Simulation summary

Fe4Al3Si (space group P4/mmm) | GGA-PBEsol | elastic constant C13: 144.9 GPa | elastic constant C33: 313.9 GPa | elastic constant C44: 156.1 GPa | largest spin moment on one atom: 0.668 μB | Poisson's ratio (Hill average): 0.250 | longitudinal speed of sound in a polycrystal: 7.738 km/s
AgPt2Ti (space group I4/mmm) | GGA-PBEsol | elastic constant C13: 181.3 GPa | elastic constant C33: 317.9 GPa | elastic constant C44: 118.8 GPa | Drude plasma energy (mean over directions): 4.565 eV | Drude plasma energy (in the basal plane): 4.023 eV | Drude plasma energy (along c): 5.491 eV
CuNb2Ru (space group P4/mmm) | HSE | elastic constant C13: 193.0 GPa | elastic constant C33: 292.8 GPa | elastic constant C44: 113.1 GPa | Poisson's ratio (Hill average): 0.367 | longitudinal speed of sound in a polycrystal: 5.554 km/s | transverse speed of sound in a polycrystal: 2.549 km/s
BeAg2I4 (space group I-42m) | GGA-PBEsol | elastic constant C13: 16.97 GPa | elastic constant C33: 27.08 GPa | elastic constant C44: 11.25 GPa | Poisson's ratio (Hill average): 0.326 | longitudinal speed of sound in a polycrystal: 2.289 km/s | transverse speed of sound in a polycrystal: 1.164 km/s
Cu2NiSn (space group P4/mmm) | GGA-PBEsol | elastic constant C13: 118.7 GPa | elastic constant C33: 206.8 GPa | elastic constant C44: 65.96 GPa | Poisson's ratio (Hill average): 0.341 | longitudinal speed of sound in a polycrystal: 4.849 km/s | transverse speed of sound in a polycrystal: 2.384 km/s
HgK2P2Rb2 (space group R-3m) | GGA-PBEsol | elastic constant C13: 9.17 GPa | elastic constant C33: 41.05 GPa | elastic constant C44: 5.12 GPa | Poisson's ratio (Hill average): 0.301 | longitudinal speed of sound in a polycrystal: 2.899 km/s | transverse speed of sound in a polycrystal: 1.547 km/s
Ag2AuIn (space group I4/mmm) | HSE | elastic constant C13: 82.33 GPa | elastic constant C33: 110.7 GPa | elastic constant C44: 36.42 GPa | Poisson's ratio (Hill average): 0.390
AgCoHf4 (space group P4/mmm) | GGA-PBEsol | elastic constant C13: 104.1 GPa | elastic constant C33: 178.3 GPa | elastic constant C44: 69.35 GPa | largest spin moment on one atom: 0.481 μB | Poisson's ratio (Hill average): 0.307 | longitudinal speed of sound in a polycrystal: 4.027 km/s
BaMgTe2 (space group R-3m) | GGA-PBEsol | elastic constant C13: 29.24 GPa | elastic constant C33: 65.31 GPa | elastic constant C44: 23.06 GPa | Poisson's ratio (Hill average): 0.301 | longitudinal speed of sound in a polycrystal: 3.498 km/s | transverse speed of sound in a polycrystal: 1.865 km/s
AgLaOSe (space group P4/nmm) | GGA-PBEsol | elastic constant C13: 54.56 GPa | elastic constant C33: 87.27 GPa | elastic constant C44: 36.52 GPa | Poisson's ratio (Hill average): 0.287 | longitudinal speed of sound in a polycrystal: 4.169 km/s | transverse speed of sound in a polycrystal: 2.277 km/s
ZrTaFe2 (space group P4/mmm) | GGA-PBEsol | elastic constant C13: 146.2 GPa | elastic constant C33: 297.7 GPa | elastic constant C44: 55.39 GPa | largest spin moment on one atom: 0.730 μB | Poisson's ratio (Hill average): 0.351 | longitudinal speed of sound in a polycrystal: 5.119 km/s
InN2Sc (space group P-3m1) | GGA-PBEsol | elastic constant C13: 100.2 GPa | elastic constant C33: 379.9 GPa | elastic constant C44: 108.9 GPa | Poisson's ratio (Hill average): 0.238 | longitudinal speed of sound in a polycrystal: 7.421 km/s | transverse speed of sound in a polycrystal: 4.349 km/s
Au2AgSn (space group P4/mmm) | GGA-PBEsol | elastic constant C13: 103.0 GPa | elastic constant C33: 170.1 GPa | elastic constant C44: 34.21 GPa | Poisson's ratio (Hill average): 0.403
GaIn2N7Sc4 (space group R3m) | GGA-PBEsol | elastic constant C13: 101.0 GPa | elastic constant C33: 397.3 GPa | elastic constant C44: 104.0 GPa | Poisson's ratio (Hill average): 0.254 | longitudinal speed of sound in a polycrystal: 7.755 km/s | transverse speed of sound in a polycrystal: 4.456 km/s
InPt2Sc (space group P4/mmm) | HSE | elastic constant C13: 115.6 GPa | elastic constant C33: 231.0 GPa | elastic constant C44: 65.41 GPa | Poisson's ratio (Hill average): 0.343
HI2Rb (space group I4/mcm) | PBEsol+D3(BJ) | elastic constant C13: 9.93 GPa | elastic constant C33: 14.87 GPa | elastic constant C44: 2.16 GPa | Poisson's ratio (Hill average): 0.349 | longitudinal speed of sound in a polycrystal: 2.229 km/s | transverse speed of sound in a polycrystal: 1.072 km/s
BeSSe3Zn3 (space group P3m1) | GGA-PBEsol | elastic constant C13: 39.73 GPa | elastic constant C33: 146.7 GPa | elastic constant C44: 28.06 GPa | Poisson's ratio (Hill average): 0.296 | longitudinal speed of sound in a polycrystal: 4.862 km/s | transverse speed of sound in a polycrystal: 2.617 km/s
FeGeLa (space group I41md) | GGA-PBEsol (remark: not the ground state) | elastic constant C13: 65.11 GPa | elastic constant C33: 116.2 GPa | elastic constant C44: 28.96 GPa | largest spin moment on one atom: 1.804 μB | Poisson's ratio (Hill average): 0.340 | longitudinal speed of sound in a polycrystal: 4.154 km/s
Ni2ZnGe (space group P4/mmm) | GGA-PBEsol | elastic constant C13: 169.8 GPa | elastic constant C33: 184.2 GPa | elastic constant C44: 88.21 GPa | Poisson's ratio (Hill average): 0.391 | longitudinal speed of sound in a polycrystal: 5.064 km/s | transverse speed of sound in a polycrystal: 2.143 km/s
CuNaS (space group P4/nmm) | GGA-PBEsol | elastic constant C13: 35.64 GPa | elastic constant C33: 82.91 GPa | elastic constant C44: 28.48 GPa | Poisson's ratio (Hill average): 0.275 | longitudinal speed of sound in a polycrystal: 4.790 km/s | transverse speed of sound in a polycrystal: 2.671 km/s
FeHf2Mn3 (space group R-3m) | GGA-PBEsol | elastic constant C13: 152.7 GPa | elastic constant C33: 345.5 GPa | elastic constant C44: 85.22 GPa | largest spin moment on one atom: 1.505 μB | Poisson's ratio (Hill average): 0.338 | longitudinal speed of sound in a polycrystal: 5.117 km/s
Co4Fe3Ge2 (space group P-3m1) | GGA-PBEsol | elastic constant C13: 120.7 GPa | elastic constant C33: 393.3 GPa | elastic constant C44: 77.30 GPa | largest spin moment on one atom: 2.781 μB | Poisson's ratio (Hill average): 0.321 | longitudinal speed of sound in a polycrystal: 6.048 km/s
CuHfNi2 (space group I-4m2) | GGA-PBEsol | elastic constant C13: 132.8 GPa | elastic constant C33: 276.3 GPa | elastic constant C44: 90.81 GPa | Drude plasma energy (mean over directions): 4.466 eV | Drude plasma energy (in the basal plane): 4.901 eV | resistivity times mean free path, ρλ (mean over directions): 15.05 10⁻¹⁶ Ω m²
BaO8S2Sr (space group R-3) | HSE | elastic constant C13: 32.85 GPa | elastic constant C33: 52.46 GPa | elastic constant C44: 31.40 GPa | Poisson's ratio (Hill average): 0.294 | longitudinal speed of sound in a polycrystal: 4.328 km/s | transverse speed of sound in a polycrystal: 2.336 km/s
Ba4SSe3 (space group R-3m) | GGA-PBEsol | elastic constant C13: 31.00 GPa | elastic constant C33: 63.04 GPa | elastic constant C44: 32.43 GPa | Poisson's ratio (Hill average): 0.263 | longitudinal speed of sound in a polycrystal: 3.837 km/s | transverse speed of sound in a polycrystal: 2.176 km/s
GaScZn2 (space group P4/mmm) | GGA-PBEsol | elastic constant C13: 60.27 GPa | elastic constant C33: 135.8 GPa | elastic constant C44: 65.89 GPa | Drude plasma energy (mean over directions): 6.185 eV | Drude plasma energy (in the basal plane): 6.114 eV | Drude plasma energy (along c): 6.325 eV
NbRh2Zn (space group I4/mmm) | GGA-PBEsol | elastic constant C13: 206.2 GPa | elastic constant C33: 310.8 GPa | elastic constant C44: 107.0 GPa | Poisson's ratio (Hill average): 0.341 | longitudinal speed of sound in a polycrystal: 5.690 km/s | transverse speed of sound in a polycrystal: 2.797 km/s
InRhZn2 (space group I-4m2) | GGA-PBEsol | elastic constant C13: 93.69 GPa | elastic constant C33: 217.7 GPa | elastic constant C44: 69.57 GPa | Drude plasma energy (mean over directions): 5.111 eV | Drude plasma energy (in the basal plane): 5.466 eV | Drude plasma energy (along c): 4.312 eV
CSc2Sn (space group R-3m) | GGA-PBEsol | elastic constant C13: 43.24 GPa | elastic constant C33: 193.4 GPa | elastic constant C44: 53.21 GPa | Drude plasma energy (mean over directions): 4.686 eV | resistivity times mean free path, ρλ (mean over directions): 16.44 10⁻¹⁶ Ω m² | resistivity times mean free path, ρλ (in the basal plane): 12.47 10⁻¹⁶ Ω m²
GeSbV (space group I4mm) | N12 | elastic constant C13: 77.56 GPa | elastic constant C33: 203.1 GPa | elastic constant C44: 90.39 GPa | Poisson's ratio (Hill average): 0.220 | longitudinal speed of sound in a polycrystal: 5.461 km/s | transverse speed of sound in a polycrystal: 3.272 km/s
Br6In2KY (space group R3) | HSE | elastic constant C13: 8.67 GPa | elastic constant C33: 11.63 GPa | elastic constant C44: 4.91 GPa | Poisson's ratio (Hill average): 0.372 | longitudinal speed of sound in a polycrystal: 2.127 km/s | transverse speed of sound in a polycrystal: 0.959 km/s
LaMn2O6 (space group P-31m) | r²SCAN | elastic constant C13: 101.3 GPa | elastic constant C33: 200.0 GPa | elastic constant C44: 44.55 GPa | largest spin moment on one atom: 2.251 μB | Poisson's ratio (Hill average): 0.356 | longitudinal speed of sound in a polycrystal: 6.491 km/s